First-principles data

crystal; system; method; remark; result
a free-standing (001) film of 6 cation layers cut from polar orthorhombic (Pca21) ZrO2; polar axis c, 1×2 cell, with 2 × (OH⁻ added on the positive face and H⁺ added on the negative face), doped with 2 Al for Zr and 1 O vacancy per 53 Å² cell, dopants in the outermost cation layer at the polarization's positive face; r²SCAN on r²SCAN+rVV10 geometries; "not checked against measurements; includes a lasting rearrangement of the host"; dopant solution energy with corundum Al2O3 and monoclinic ZrO2 as reservoirs 0.280 eV per Al
one S-for-Al substitution 2.8 Å deep in RuAl(100) with Al termination; -; r²SCAN+rVV10 on rescaled rev-vdW-DF2 geometries; the same calculation in rev-vdW-DF2 missed its lab check on pure metals; "S_Al defect formation energy with chemical potentials from gas-phase H2S minus H2 for S and the elemental solid for Al 2.01 eV; energy of the impurity at this site relative to the same kind of site 5.8 Å deep (negative means more stable here) 0.49 eV"
reaction Mo(CH2CHCH2)Cp(CO)2* → Mo(CH2CHCH)Cp(CO)2* + H* on Mo(110) precovered with 1.1 (Cp) per nm²; in-plane cell area 1.75 nm²; RPBE//rev-vdW-DF2; it may split as it lands; Ea from the adsorbed reactant 0.65 eV
AbA BaB configuration of single-layer WSSe atop single-layer MoSe2 with the Se face of the Se-W-S sandwich in contact; stacking listed bottom to top, anions in uppercase, layers strained to a common in-plane lattice constant; rev-vdW-DF2 with spin-orbit coupling; not checked against measurements; "VBM at K relative to the vacuum level above -5.829 eV; contribution of layer 1 from the bottom to the valence band maximum 3 %; contribution of layer 2 from the bottom to the valence band maximum 97 %; CB edge position (0.55 of the way from the zone centre to K) vs. top vacuum level -4.772 eV; layer 1 character of the conduction-band minimum (bottom layer = 1) 75 %; layer 2 character of the conduction-band minimum (bottom layer = 1) 25 %"
the aqueous cleavage of the Si-N bond of SiH3-NHSiH3 (a cluster model of hydrogen-rich nitride or polysilazane) by water; 3 further explicit waters, in pure water, associative path; ωB97M-V/C-PCM//B3LYP-D4; "this method missed its lab check; ωB97M-V's Si-N barriers are far below those from measured etch rates"; "maximum Gibbs energy rise from the reactants or any minimum to a later transition state at 25 °C 102.5 kJ/mol; log₁₀(k_TST/s⁻¹) per bond (pure H₂O, 25 °C) -5.2"
hydroxylated (-111) face of monoclinic-phase ZrO2 bearing 4.5 bridging OH groups per square nanometer; "surface O atom (bonded to 2 H and Zr; donating an H bond to S; 0.5 Å above the adsorbate-free surface's top heavy atom) beside reacted MeSH (split into CH3S (on Zr) and H (on O)), 0.75 nm⁻² coverage"; r²SCAN on r²SCAN+rVV10 geometries; other products may be lower; "net Bader charge of the oxygen atom in the ground state -1.31 e; final-state Bader charge of O, including the core-hole charge -0.84 e"
initially bare TiN(100), after adsorbing 2.8 F per nm²; reaction F(g) → F(surface), 0.71 nm² cell; RPBE//r²SCAN+rVV10; not checked against measurements; cumulative average reaction energy up to this coverage, starting from zero -5.06 eV
AlN(0001) with θ(NH2) = 0.75 and θ(NH3) = 0.25 per top-layer Al atom; bis(acetylacetonato)dioxomolybdenum adsorbed, A = 1.00 nm² per cell; rev-vdW-DF2//r²SCAN+rVV10; "not checked against measurements; crowded by its periodic images; the polar slab has an unscreened field"; molecular adsorption energy, E(surface + molecule) − E(surface) − E(molecule) -0.90 eV